| Compound | Space group | System | Functional | Result | expt. |
|---|---|---|---|---|---|
| Ho2MgZrO6 | P21/c | - | HSE06 hybrid DFT | density 7.45 g/cm³ | - |
| lithium cobalt vanadium oxide (LiCoV$_4$O$_8$) | Imm2 | - | r2SCAN+U | density 4.55 g/cm³; energy above competing phases 13 meV/atom | - |
| SrLaO(OH)Se | R$\bar{3}$m | - | optB86b-vdW | density 4.99 g/cm³; energy above competing phases 41 meV/atom | - |
| potassium molybdenum sulfide (KMoS$_2$) | P2/m | - | r2SCAN meta-GGA | density 2.62 g/cm³; energy above competing phases 241 meV/atom; cohesive energy 3.95 eV/atom | - |
| intermetallic TaPt$_2$ | Immm | - | r2SCAN meta-GGA | density 20.01 g/cm³; energy above competing phases 17 meV/atom; cohesive energy 7.24 eV/atom; states at Fermi level 0.50 per eV per atom | - |
| CH$_3$NH$_3$TlGe$_2$Cl$_5$F | P1 | - | r2SCAN+rVV10 | density 3.24 g/cm³; energy above competing phases 43 meV/atom; cohesive energy 3.47 eV/atom | - |
| Zr2ReAl3 | P63/mmc | - | r2SCAN meta-GGA | density 7.15 g/cm³; energy above competing phases 10 meV/atom; cohesive energy 5.52 eV/atom; states at Fermi level 0.35 per eV per atom | - |
| TmTiO$_3$Cl | C2/m | - | r2SCAN meta-GGA | density 5.75 g/cm³; energy above competing phases -16 meV/atom | - |
| Ba9Bi2Te6 | Cmcm | - | r2SCAN+rVV10 | density 5.21 g/cm³; energy above competing phases 65 meV/atom; cohesive energy 4.14 eV/atom | - |
| Ba$_2$Ti$_2$Si$_2$O | I4/mmm | - | r2SCAN meta-GGA | density 4.03 g/cm³; energy above competing phases 133 meV/atom; cohesive energy 4.84 eV/atom; states at Fermi level 0.53 per eV per atom | - |
| scandium tantalum nitride (Sc$_3$TaN$_4$) | Cmmm | - | r2SCAN meta-GGA | density 7.01 g/cm³; energy above competing phases 35 meV/atom; cohesive energy 6.90 eV/atom; states at Fermi level 0.21 per eV per atom | - |
| NaSr$_6$O$_6$(O$_2$) | P2$_1$/m | - | DFT (PBEsol) | density 4.66 g/cm³; energy above competing phases 26 meV/atom; states at Fermi level 0.12 per eV per atom | - |
| tantalum tungsten nickel nitride (Ta$_3$WNi$_2$N) | Fd$\bar{3}$m | - | r2SCAN meta-GGA | density 15.21 g/cm³; energy above competing phases -11 meV/atom; cohesive energy 7.18 eV/atom; states at Fermi level 0.23 per eV per atom | - |
| γ-dicalcium silicate | Pnma | - | r2SCAN+rVV10 | density 3.02 g/cm³; energy above competing phases -21 meV/atom; cohesive energy 6.31 eV/atom | density 2.97 g/cm³ (γ (shannonite)) |
| CsSi3BP4 | P1 | - | vdW-DF-cx | density 2.82 g/cm³; energy above competing phases 40 meV/atom | - |
| europium molybdenum oxide (Eu$_2$MoO$_6$) | C2/c | - | r2SCAN meta-GGA | density 6.85 g/cm³; energy above competing phases -57 meV/atom; cohesive energy 5.84 eV/atom | - |
| cobalt vanadium fluoride (Co$_2$VF$_6$) | P4$_2$/mnm | - | r2SCAN+U | density 4.37 g/cm³; energy above competing phases 24 meV/atom | - |
| strontium aluminate (SrAl$_2$O$_4$) | Pnma | - | r2SCAN meta-GGA | density 4.80 g/cm³; energy above competing phases 162 meV/atom; cohesive energy 6.07 eV/atom | - |
| cesium scandium sulfide (CsSc$_3$S$_4$) | R$\bar{3}$m | - | r2SCAN+rVV10 | density 3.87 g/cm³; energy above competing phases 13 meV/atom; cohesive energy 5.29 eV/atom; states at Fermi level 0.40 per eV per atom | - |
| magnesium dichromate (MgCr$_2$O$_7$) | Pa$\bar{3}$ | - | r2SCAN meta-GGA | density 2.46 g/cm³; energy above competing phases 7 meV/atom; cohesive energy 4.89 eV/atom | - |
| SrMgZn$_2$(NH$_2$)$_3$F$_5$ | P1 | - | r2SCAN meta-GGA | density 2.81 g/cm³; energy above competing phases 140 meV/atom; cohesive energy 3.82 eV/atom | - |
| TiIr2 | Immm | no spin | r2SCAN meta-GGA | density 16.34 g/cm³; cohesive energy 6.84 eV/atom; states at Fermi level 1.197 per eV per atom | - |
| SrLaFeMoO$_6$ | P2$_1$ | - | r2SCAN meta-GGA | density 6.32 g/cm³; energy above competing phases 36 meV/atom; cohesive energy 6.01 eV/atom; states at Fermi level 0.19 per eV per atom | - |
| tantalum ruthenium gallium germanide (Ta$_3$Ru$_{12}$Ga$_{10}$Ge) | Amm2 | - | r2SCAN meta-GGA | density 11.42 g/cm³ | - |